First-principles data

monoclinic HfO2 in P21/c, Mo on Hf's site, charge -1, spin 3/2, about C1 symmetry, nucleus: Hf with 7 O at 2.03 to 2.24 Å, 3.35 Å from the atom with the most spin by PBEsol on HSE06 geometries (remark: hardly checked against measurements for such a metal; the isotropic part lacks core polarization) => isotropic ¹⁷⁷Hf hyperfine coupling a 5.68 MHz, axial ¹⁷⁷Hf hyperfine coupling b (A∥ = a + 2b) -0.26 MHz